Calculated properties

Task: estimate the r²SCAN result for the Fe-Ga compound Fe13Ga3 in Amm2 (at 10 GPa).
Answer: maximum distance from Fe to its first-shell neighbors 3.075 angstrom and relative volume variation -5.273 %

Task: estimate the GGA-PBEsol result for the Ti-Mo-Fe compound Ti5MoFe6 in Immm (+3.6% uniaxial strain along [100]).
Answer: maximum distance from Fe to its first-shell neighbors 2.589 angstrom and avg. transverse strain εT -1.111 %

Q: What does GGA-PBEsol give for the Fe-Pd-Pt-Ni compound Fe2Pd3Pt2Ni in Amm2 (-4.5% uniaxial strain along [010])?
A: The maximum distance from Fe to its first-shell neighbors is 2.685 angstrom and the avg. transverse strain εT is 1.433 %.

Q: What does GGA-PBEsol give for the Fe-Al compound Fe5Al3 in Cmmm?
A: The maximum distance from Fe to its first-shell neighbors is 2.929 angstrom.

Task: estimate the r²SCAN result for CaTi2O4-type triiron tetraoxide (remark: not the ground state).
Answer: maximum distance from Fe to its first-shell neighbors 2.151 angstrom

Task: estimate the GGA-PBEsol result for the Fe-Pt compound Fe7Pt in Cmmm (+1% biaxial strain in the (010) plane).
Answer: maximum distance from Fe to its first-shell neighbors 3.008 angstrom and strain perpendicular to the (010) plane -0.739 %

Q: What does GGA-PBEsol give for FeCo3Pd in P-1?
A: The maximum distance from Fe to its first-shell neighbors is 2.673 angstrom.

Q: What does r²SCAN give for the Fe-Co-Pd compound Fe10CoPd in C2/m (+2% uniaxial strain along [010])?
A: The maximum distance from Fe to its first-shell neighbors is 3.037 angstrom and the avg. transverse strain εT is -0.753 %.

Task: estimate the GGA-PBEsol result for TiMnFePt in Pmmm (-1.2% uniaxial strain along [001]).
Answer: maximum distance from Fe to its first-shell neighbors 2.765 angstrom and avg. transverse strain εT 0.443 %

Q: What does GGA-PBEsol give for the Fe-Co-Pt-Ni compound Fe4Co4PtNi in Amm2 (at 10 GPa)?
A: The maximum distance from Fe to its first-shell neighbors is 2.536 angstrom and the relative volume variation is -4.514 %.

Task: estimate the GGA-PBEsol result for Fe3Co3Pt2 in Fmmm (-2.25% biaxial strain in the (010) plane).
Answer: maximum distance from Fe to its first-shell neighbors 2.584 angstrom and strain perpendicular to the (010) plane 2.662 %

Q: What does GGA-PBEsol give for Fe3Co4Ni5 in Pmm2 (+0.5% biaxial strain in the (001) plane)?
A: The maximum distance from Fe to its first-shell neighbors is 2.484 angstrom and the strain perpendicular to the (001) plane is -0.590 %.

Task: estimate the GGA-PBEsol result for Fe2CoB2 (iron cobalt boride) in Immm.
Answer: maximum distance from Fe to its first-shell neighbors 2.727 angstrom

Task: estimate the r²SCAN result for SrFeN2 (strontium iron nitride) in Cmce (+0.75% biaxial strain in the (100) plane).
Answer: maximum distance from Fe to its first-shell neighbors 1.878 angstrom and strain perpendicular to the (100) plane -0.535 %

Task: estimate the GGA-PBEsol result for FeRhNi4 in Amm2 (+1% biaxial strain in the (001) plane).
Answer: maximum distance from Fe to its first-shell neighbors 2.567 angstrom and strain perpendicular to the (001) plane -0.842 %

Task: estimate the GGA-PBEsol result for Fe9Ge (iron germanide) in C2/m (+2.4% uniaxial strain along [001]).
Answer: maximum distance from Fe to its first-shell neighbors 2.919 angstrom and avg. transverse strain εT -0.471 %